DFT results

[PET-OMAD-S (machine-learned potential)] ScGaN2 (P3m1, #156), biaxial ε∥ = -2%, (11-20) plane: atomic volume = 12.5 Å³ per atom